Within r²SCAN ΔSCF on r²SCAN+rVV10 geometries, an O atom (bonded to C, and to Al of the surface) of intact adsorbed HCHO on amorphous Al2O3 with 7.2 OH per nm² (coverage 0.90 per nm²) (remark: not checked against measurements; one small patch, and a learned potential made the glass; the surface is metastable, as it has a lower form; at best metastable, as a reacted form is lower; less sure, as electrons probably drifted into a level that the hole pulls down) is found to have an O 1s binding energy shift relative to O bonded to C in gas-phase HCHO of -0.08 eV and a final-state term of ΔBE(O 1s) vs. gas-phase HCHO (reference O bonded to C) of -1.86 eV.

Within HSE06 ΔSCF on r²SCAN+rVV10 geometries, an O atom (in a molecule with no bond to the surface; bonded to C; accepting an H bond from O) of intact adsorbed hexafluoroacetylacetone (enol) on amorphous SiO2 surface with Si-CH3 species at an areal density of 4.1 nm⁻² (coverage 0.69 per nm²) (remark: not checked against measurements; one small patch, and a learned potential made the glass; at best metastable, as a reacted form is lower) is found to have a core-level O 1s binding-energy shift (relative to O bonded to C in gaseous Hhfac) of -1.51 eV.

ZrO2:Ba (Pca2₁, 3.12% cation-site substitution, 1.56% of O sites vacant for charge balance) (stress-free, one quasi-random Zr31BaO63 cell, lowest unconstrained path found for polarization reversal in 32 formula units) was studied in HSE06 on r²SCAN+rVV10 geometries (remark: not checked against measurements), where its transition-state energy for polarization switching, relative to the initial polar state equals 41.3 meV per formula unit.

An O atom (bonded to 3 In and 1 Zn; 2.79 Å from the defect) at interstitial H (charge -1; as H on metal; nearest metals Zn at 1.6 Å, Ga at 1.8 Å, In at 3.0 Å, In at 3.2 Å and Zn at 3.3 Å) in amorphous In-Ga-Zn oxide (In:Ga:Zn = 2:1:1) was studied in r2SCAN (remark: not checked against measurements; a learned potential made the glass; usually not the lowest form at this charge; without the cell's charged background, about 0.2 eV higher per unit of positive charge; with the core hole its sign may differ), where its initial-state ΔBE(O 1s) vs. the O mean in the defect-free film equals 0.91 eV and its initial-state contribution to the O 1s binding energy shift, referenced to the same atom with no defect present equals -0.31 eV.

gaseous Ge(allyl)2 was studied in PBE0-D3(BJ), where its shortest Ge-C distance, centre to ligand equals 2.054 Å, its max. Ge-C bond length (central atom to ligand) equals 3.971 Å, its IAO net atomic charge on the central germanium atom equals 0.42 e and its QTAIM charge on the central Ge equals 0.79 e.

Within RPBE//rev-vdW-DF2, Mo((CH3)3CN)2Cl2 adsorbed on Mo(110) (remark: the same calculation in rev-vdW-DF2 missed its lab check on binding energies; some starts fell apart, so it may be short-lived) is found to have an adsorption free energy in the harmonic approximation at 200 °C and 10 Pa of -0.78 eV, an adsorption free energy in the harmonic approximation at 300 °C and 10 Pa of -0.45 eV and an adsorption free energy in the harmonic approximation at 400 °C and 10 Pa of -0.13 eV.

A Zn atom (neighbours O at 1.87, 1.97, 2.01, 2.24 and 2.34 Å; nearest metal Ga at 2.84 Å; 3.97 Å from the defect) at interstitial H (charge 0; as H on metal; nearest metals Zn at 1.8 Å, Zn at 1.9 Å, Zn at 2.8 Å, Zn at 3.1 Å and Ga at 3.3 Å) in amorphous Ga-Zn oxide (Ga:Zn = 2:1) was studied in LAK on r²SCAN geometries (remark: a learned potential made the glass; this form is never the stable one in HSE06), where its site-projected s spin magnetisation (PAW sphere) equals 0.005 electrons, its p-orbital spin population in the atom's PAW sphere equals 0.005 electrons and its atomic d spin population ρ_d within the PAW radius equals 0.011 electrons.

Within HSE06 on r²SCAN geometries, the Si vacancy at the C core of the basal 90° Shockley partial in SiC [P63mc] (4H polytype, Burgers vector 1/3⟨1-100⟩, line along ⟨11-20⟩, glide plane (0001), core structure: glide set, with the double-period reconstruction, one defect per 12.3 Å of line) (remark: the same calculation in r2SCAN missed its lab check in Si; a neighbour fills the vacancy at the core or in the bulk) is found to have an E_b to the dislocation (E_b > 0 attractive), E_F at midgap, q_core = 0, q_bulk = +1 of 2.49 eV, a dislocation binding energy of the defect with charge +2, positive if attractive of 2.37 eV, a dislocation binding energy of the defect with charge +1, positive if attractive of 2.42 eV, a dislocation binding energy of the defect with charge -1, positive if attractive of 3.04 eV and a dislocation binding energy of the defect with charge -2, positive if attractive of 2.98 eV.

Within DD-PBE0, substitutional N at the O site in a-InGaZnO with In:Ga:Zn = 1:2:1 (remark: a learned potential made the glass; not checked against measurements, and a related check on crystals missed) is found to have a site-to-site variation (standard deviation) of the +1/-1 defect level of 0.23 eV and a width (standard deviation) of the distribution over sites of VBM-referenced (+1/-1) transition levels of 0.24 eV.

Within DD-PBE0 on HSE06 geometries, V_In in bixbyite In2O3 (charge -2, spin 1/2, on the In site with 6 O at a mean 2.19 Å, about C1 symmetry, nucleus: O with 4 In at 2.17 to 2.26 Å, 2.73 Å from the atom with the most spin) (remark: this charge is never the stable one) is found to have an isotropic hyperfine interaction with the oxygen-17 nucleus of -4.46 MHz, an anisotropic ¹⁷O hyperfine coupling constant b (A∥ = a + 2b) of -8.96 MHz, a C_Q(¹⁷O) of 2.00 MHz and a net spin within the atom's Voronoi cell of 0.048 electrons.

the aqueous HO2⁻ etch step that breaks the Al-O bond of the Al2O3 model cluster Al(OH)2(H2O)-OAl(OH)2(H2O) but not the etchant's O-O bond (3 further explicit waters, etchant at 1 mol/L, a path on which the metal first binds the new group) was studied in LC-ωPBE-D3(BJ)/SMD//B3LYP-D4 (remark: this method missed its lab check; in ωB97M-V/SMD it lies below a neighboring minimum, so is no barrier from that side; includes the metal's uptake of water; the metal may hold too few waters; forms with a further bridge, which can be much lower, were left out), where its first transition-state free energy referenced to the reactants at infinite separation (aluminum–oxygen bond formation, 25 °C) equals -17.3 kJ mol⁻¹ and its ΔG(TS2, 2 H transfers) vs. separated reactants at 25 °C equals -22.8 kJ mol⁻¹.

the CH3C(N)NH/Co(0001) adsorption system was studied in RPBE//rev-vdW-DF2 (remark: the same calculation in rev-vdW-DF2 missed its lab check), where its ΔE_f (vs. CH4(g), NH3(g), H2(g)) equals 3.24 eV.

Within r2SCAN, an O atom (bonded to 2 Ga and 1 Zn; to 1 Ga and 3 Zn without the defect; 1.74 Å from the defect) at an O vacancy (charge +2; the missing O was bonded to 1 In, 1 Ga and 1 Zn; nearest metals Ga at 2.0 Å, Zn at 2.1 Å, In at 2.3 Å, Ga at 2.6 Å and Ga at 3.3 Å) in amorphous InGaZnO4 of low density (5.53 g/cm³) (remark: not checked against measurements; a learned potential made the glass; includes a lasting rearrangement of the glass; without the cell's charged background, about 0.2 eV higher per unit of positive charge; with the core hole its sign may differ) is found to have an initial-state ΔBE(O 1s) vs. the O mean in the defect-free film of 0.44 eV and an initial-state contribution to the O 1s binding energy shift, referenced to the same atom with no defect present of 0.18 eV.

COH adsorption on Si-terminated MnP-type RhSi(011), axes ordered b < a < c was studied in RPBE//rev-vdW-DF2 (remark: the same calculation in rev-vdW-DF2 missed its lab check), where its ΔE_f (vs. CH4(g), H2O(g), H2(g)) equals 3.11 eV.

Within RPBE//r²SCAN+rVV10, the reaction NH3(g) → NH2* + H* (dissociative adsorption) at the two atoms of one dimer (bare Ge and bare Ge) on otherwise H-terminated Ge(001)-(2×1) (2.56 nm² cell) (remark: not checked against measurements) is found to have an adsorption energy before reaction (negative if bound) of -0.64 eV and a reaction energy relative to the separated reactants of -0.47 eV.

Within optB88-vdW//rev-vdW-DF2, the reaction Ti(CH3CH(CH3)O)4(g) + 2 SiH3N(CH3)2(g) → TiSi2(s) + 4 CH3C(CH3)O(g) + 2 CH3NCH2(g) + 6 H2(g) (remark: this method missed its lab check, putting depositions too far uphill) is found to have a ΔE_rxn (electronic) of 8.70 eV, a reaction free energy ΔG(T = 200 °C, p_i = 1 bar for each gas) of 1.51 eV, a reaction free energy ΔG(T = 300 °C, p_i = 1 bar for each gas) of 0.26 eV and a reaction free energy ΔG(T = 400 °C, p_i = 1 bar for each gas) of -1.00 eV.